First-principles data

r2SCAN meta-GGA gives a neutral Ni-on-Ir antisite in MgNi2IrO6 (R3) (40-atom cell) (remark: doubtful) a mean outward shift of the defect site's first shell of neighbours of -0.050 Å and a largest shift of a host atom of 0.083 Å.